First-principles data

An O atom (bonded to 1 Ga and 2 Zn; 3.34 Å from the defect) at an O vacancy (charge 0; the missing O was bonded to 1 Ga and 3 Zn; nearest metals Zn at 1.4 Å, Ga at 1.7 Å, Zn at 2.5 Å, Zn at 2.7 Å and Zn at 2.8 Å) in amorphous gallium zinc oxide with an atomic Ga:Zn ratio of 1:2 was studied in HSE06 on r2SCAN geometries (remark: such values missed their lab check; a learned potential made the glass), where its NQCC C_Q for ¹⁷O equals 5.05 MHz.
Within G0W0@ωB97X-D3(BJ)//ωB97X-D3(BJ), gaseous Ga(OAc)2 (name: bis(acetato)gallium) (remark: not checked against measurements) is found to have an ionisation energy of occupied level 19, counted from the highest, degenerate levels grouped of 26.5 eV, an ionisation energy of occupied level 20, counted from the highest, degenerate levels grouped of 30.5 eV and an ionisation energy of occupied level 21, counted from the highest, degenerate levels grouped of 33.6 eV.
An In atom (bonded to 7 O; to 6 O without the defect; 3.79 Å from the defect) at an O vacancy holding one H (charge -1; as H on metal; the missing O was bonded to 1 In and 2 Ga; nearest metals Ga at 1.6 Å, In at 1.7 Å, Ga at 2.1 Å, Ga at 3.2 Å and Ga at 3.8 Å) in amorphous In-Ga oxide (In:Ga = 1:2) was studied in r2SCAN meta-GGA (remark: not checked against measurements; a learned potential made the glass; metals trap two of the electrons, and in HSE06 such forms are almost never as stable as charge +1; without the cell's charged background, about 0.2 eV higher per unit of positive charge; with the core hole its sign may differ), where its In 1s binding energy shift in the initial-state approximation, relative to the In mean in the pristine film equals 0.42 eV and its initial-state In 1s core-level binding energy shift relative to the same atom in the defect-free structure equals -0.15 eV.
Within harmonic transition-state theory on optB88-vdW//rev-vdW-DF2, the reaction CH2C(CH2)NCHC* → CH2C(CH2)N* + CHC* on Si-terminated NiSi2(111) precovered with 15.6 Si per nm² (1.15 nm² cell) (remark: the same calculation in rev-vdW-DF2 missed its lab check on clean surfaces' barriers; the surface itself rearranges; the barrier may be too high, as the path starts above the reactants' lowest state) is found to have a log10 k_fwd (s⁻¹) at 200 °C of 1.1, a log10 k_fwd (s⁻¹) at 300 °C of 3.3 and a log10 k_fwd (s⁻¹) at 400 °C of 4.9.
An O atom (bonded to 2 In and 1 Zn; to 2 In and 2 Zn without the defect; 2.77 Å from the defect) at an O vacancy holding one H (charge +1; as H on metal; the missing O was bonded to 2 In and 1 Zn; nearest metals Zn at 2.0 Å, In at 2.1 Å, In at 2.5 Å, Zn at 2.8 Å and Zn at 3.2 Å) in amorphous indium zinc oxide with an atomic In:Zn ratio of 1:5 was studied in r2SCAN meta-GGA (remark: not checked against measurements; a learned potential made the glass; without the cell's charged background, about 0.2 eV higher per unit of positive charge; with the core hole its sign may differ), where its O 1s binding energy shift in the initial-state approximation, relative to the O mean in the pristine film equals -0.23 eV and its initial-state O 1s core-level binding energy shift relative to the same atom in the defect-free structure equals 0.33 eV.
Within rev-vdW-DF2 with spin-orbit coupling, a bilayer of WSiGeN4 (N-Ge-N-W-N-Si-N from the bottom) on MoSi2N4 in AbBcBbA BcCaCcB stacking (stacking listed bottom to top, anions in uppercase, layers strained to a common in-plane lattice constant) (remark: not checked against measurements) is found to have an E_VBM(Γ) − E_vac (top side) of -4.805 eV, a fraction of the VBM probability density in layer 1 from the bottom of 98 %, a fraction of the VBM probability density in layer 2 from the bottom of 2 %, an E_CBM at K w.r.t. the vacuum above the top surface of -3.440 eV, a fraction of the CBM probability density in layer 1 from the bottom of 0.00 % and a fraction of the CBM probability density in layer 2 from the bottom of 100 %.
A Si–vacancy defect pair (Si_Zr–V_O) in baddeleyite (zirconia) (charge +1, spin 1/2, on the O site with 3 Zr at a mean 2.09 Å, about C1 symmetry, nucleus: O with 1 Si at 1.70 Å and 3 Zr at 2.22 to 2.64 Å, 3.85 Å from the atom with the most spin) was studied in HSE06 hybrid DFT (remark: this charge is never the stable one), where its ¹⁷O hyperfine coupling (A_xx + A_yy + A_zz)/3 equals -10.3 MHz, its anisotropic ¹⁷O hyperfine coupling constant b (A∥ = a + 2b) equals -3.49 MHz, its ¹⁷O quadrupolar coupling constant C_Q equals -3.78 MHz, its asymmetry parameter η equals 0.48, its N↑ − N↓ in the atom's Voronoi cell equals 0.062 electrons and its integrated s spin density inside the atomic PAW sphere equals 0.001 electrons.
the protonolysis reaction Ta(OH)3I2(g) + H2O(g) → Ta(OH)4I(g) + HI(g) was studied in CCSD(T)//ωB97X-D3(BJ) (remark: the same calculation in ωB97M-V missed its lab check on activation energies; its basis overbinds saddles with such heavy atoms, so the barrier is probably too low), where its enthalpy of the singlet transition state for step 2 of 2 relative to the separated reactants at 298 K equals -16.7 kJ mol⁻¹.
Within PW6B95-D3(BJ)//ωB97X-D3(BJ), gaseous Ru(C2H5)Cl3 (remark: a ground state's spin is unsure) is found to have a S–T gap (E_triplet − E_singlet) of 2.0 kJ mol⁻¹.
SiH3 adsorbed on Mo(110) precovered with 2.3 (Cp) per nm² (1.75 nm² cell) was studied in rev-vdW-DF2 (remark: this method missed its lab check on clean surfaces; the clean surface's cell may differ in width), where its ΔE_ads relative to the clean surface (positive = weaker adsorption) equals -0.13 eV.
a Ga dangling bond (backed by three N) near the interface of SiO2 on the polar faces of Al0.25Ga0.75N (0.6 Å into the Al0.25Ga0.75N from interface 1, the metal face, (0001), of Al0.25Ga0.75N against SiO2, total charge 0, reaction: among the atoms of Ga• + NH3, a step that breaks N-H and forms Ga-H) was studied in RPBE (remark: one path at one site in one model; not checked against measurements), where its reaction energy, ΔE equals 1.36 eV.
Within optB86b-vdW, a parallel bilayer of GaSe-type AlS on HfS2 midway between AbC AbbA and AbC BccB stacking (sites lettered from the bottom, anions in capitals, strained to a common lattice) (remark: not checked against measurements) is found to have an energy relative to AbC AbbA stacking of 19.43 meV per unit cell, an interlayer separation measured between the facing planes of atoms of 3.181 Å and an out-of-plane potential difference (top minus bottom, in vacuum) of 69.8 mV.
NaCl-type MgO supercell (16 f.u.) with 2 Zr and 4 Li substituting for Mg (lowest-energy configuration found, zero stress, SG C2/m, pseudocubic a ≤ b ≤ c, single-domain, 0 K, strain held fixed) was studied in DFT-LDA (remark: the same calculation in r2SCAN+rVV10 missed its lab check; r2SCAN+rVV10 misses the rise in permittivity seen in real (Be,Mg)O films), where its average static permittivity ⟨ε_s⟩ equals 13.3, its static ε_r (E ∥ a) equals 13.5, its static dielectric constant along b equals 13.2 and its zero-frequency relative permittivity for E ∥ c equals 13.2.
Within PBEsol on r2SCAN geometries, Cr on Pt's site at the coherent twin boundary on (111) in Pt in Fm-3m (remark: not checked against measurements) is found to have an E_seg at the site nearest the fault plane, negative for binding of 0.040 eV and a segregation energy at the lowest-energy site near the fault (negative = bound) of -0.026 eV.
Within r2SCAN meta-GGA, (In, Y) co-doped layered hexagonal AlN with 4.17% In and 4.17% Y on the cation sites, layers held flat (stress-free, Al44In2Y2N48 SQS supercell, one configuration) (remark: not checked against measurements) is found to have an a lattice parameter of 3.340 Å and a lattice parameter c of 4.240 Å.
gaseous CoCp(NCMe)⁺ (quartet, rearranged, cation of: (acetonitrile)(cyclopentadienyl)cobalt) was studied in r2SCAN-D4//ωB97X-D3(BJ) (remark: the doublet is spin-contaminated, so the true gap may differ much), where its electronic energy difference E(doublet) − E(quartet) equals 0.23 eV.
An O atom (bonded to 4 In; 3.08 Å from the defect) at an O vacancy holding two H (charge 0; as two H on metals; the missing O was bonded to 1 In and 2 Zn; nearest metals Zn at 1.9 Å, In at 2.1 Å, Zn at 2.1 Å, Zn at 2.8 Å and Zn at 3.0 Å) in amorphous multicomponent oxide with In, Ga and Zn cations in a mole ratio of 5:1:6 was studied in HSE06 on r2SCAN geometries (remark: such values missed their lab check; a learned potential made the glass; includes a lasting rearrangement of the glass), where its NQCC C_Q for ¹⁷O equals -2.10 MHz.
the second transition state in the aqueous cleavage of the Si-O bond of Si(CH3)2-O in the ring Si(CH3)2O(SiH2O) (a cluster model of a low-k organosilicate) by water (3 further explicit waters, in pure water, associative path; at this point: Si-O breaks) was studied in B3LYP-D4/C-PCM, where its Si–O(leaving group) distance equals 2.380 Å and its imag. freq. (abs. value) equals 174 cm^-1.
A Cd–Mg defect pair (Cd_Ga–Mg_Ga) in wurtzite gallium nitride (overall spin moment 2 μB when the defect charge is 0, 1 μB when it is -1) was studied in DD-r2SCAN (remark: such values missed their lab check), where its ħω_eff, charge state q = 0, along the 0/-1 configuration coordinate equals 29 meV, its Franck–Condon shift d_FC in charge state -1, from the geometry of charge state 0 equals 0.44 eV, its HR factor, q = -1, starting at the q = 0 geometry equals 9.7, its ħω_eff, charge state q = -1, along the 0/-1 configuration coordinate equals 37 meV and its emission linewidth at 0 K for electron capture by the 0 charge state equals 0.38 eV.
The band of the bend of OH bonded to two Al (the 3rd highest in wavenumber of 3 such; 2 modes per cell) at the reacting site before the step Ru(dmbd)(CO)3 → Ru(dmbd)(CO)2* + CO (dmbd = 2,3-dimethylbutadiene) on hydroxylated α-Al2O3(0001) surface with 15.3 bridging OH groups per nm² (1.4 nm² surface cell) was studied in r2SCAN+rVV10 (remark: not checked against measurements; less sure, as it couples to atoms that were held), where its per-cell infrared absorption intensity for light polarized normal to the surface equals 4.6 km/mol.
An As substitutional on Se in α-germanium selenide in Pnma was studied in HSE06 hybrid DFT, where its As–Se nearest-neighbour bond length for charge +1 equals 2.49 Å and its As dopant offset from the lattice site at q = +1 equals 0.64 Å.
A Pb substitutional on Zn in zinc blende ZnSe (overall spin moment 0 μB when the defect charge is +2, 1 μB when it is +1) was studied in HISS (remark: such values missed their lab check), where its emission linewidth at 0 K for electron capture by the +2 charge state equals 0.26 eV.
The reaction Hf* + 4 F* + 3 Al(CH3)3(g) → Hf vacancy + HfF(CH3)3(g) + 3 AlF(CH3)2(g) at a top Hf atom (originally bonded to 6 F) on HfF4(-111) surface (1.78 nm² supercell) was studied in HSE06-D3(BJ)//r2SCAN+rVV10 (remark: r2SCAN+rVV10 missed its lab check on which materials etch), where its ΔE_rxn per atom removed (overall reaction) equals 3.53 eV.
the Al[N(CH3)2]2 adsorbate on the Al-terminated NiAl(100) slab was studied in rev-vdW-DF2 (remark: this method missed its lab check), where its ΔE_form (ref. Al(s), CH4(g), NH3(g), H2(g)) equals 0.81 eV.